compound	symmetry	functional	result
cesium auride	Pm-3m, no. 221	a fit to the RPA's screening (on r2SCAN's bands)	range-separation parameter μ 1.16 Å⁻¹
InCdYCa	F-43m, no. 216	r²SCAN	formation energy from the elements -0.51 eV/atom
VLi<sub>5</sub>B<sub>4</sub>	R-3m, no. 166	r²SCAN	r2SCAN resistivity of a square wire of width 8 nm at 300 K 16.6 μΩ·cm
Ga<sub>2</sub>SiHSe<sub>2</sub>	P-3m1, no. 164	r2SCAN+rVV10	average volume per atom 22.0 Å^3/atom
mercuric chloride	Pnma, no. 62	r2SCAN+rVV10	highest Γ-point phonon frequency without LO–TO splitting 373 cm^-1
GaSiS	R-3m	r2SCAN+D4	ρ<sub>calc</sub> 3.37 g/cm^3; formation energy ΔE<sub>cp</sub> relative to the most competing phases 25 meV/atom
PbNi<sub>2</sub>Lu<sub>2</sub>	I4<sub>1</sub>/amd, no. 141	r2SCAN+rVV10	formation energy from the elements -0.52 eV/atom
Ga<sub>3</sub>Pd<sub>5</sub>	Pbam, no. 55	PBEsol, quasi-harmonic to first order	orientationally averaged linear TEC α at T = 300 K (GGA-PBEsol) 13.5 ppm/K; average α<sub>L</sub> (PBEsol, 300–1000 K) 13.9 ppm/K; PBEsol Grüneisen parameter γ at 300 K 2.45; thermal pressure coefficient αK_T at 300 K (PBEsol) 6.84 MPa/K